Simulation summary

We ran Boltzmann equation in r2SCAN+rVV10 on SiSe (No. 36) (temperature: 750) and found that its mean lattice thermal conductivity at 750 K by the Boltzmann equation in r2SCAN is 3.61 W/(m K), its lattice thermal conductivity in its worst direction at 750 K by the Boltzmann equation in r2SCAN is 0.50 W/(m K), its ratio of the best direction's lattice thermal conductivity to the worst's at 750 K by the Boltzmann equation in r2SCAN is 11.40, its mean width of the phonons, as a share of their frequency, at 750 K by the Boltzmann equation in r2SCAN is 4.19 % and its share of the lattice thermal conductivity that is tunnelling between modes at 750 K by the Boltzmann equation in r2SCAN is 2.90 %.